First-principles data

NbTaO₄ (No. 31)
functional: r2SCAN meta-GGA
volume: 12 Å³/atom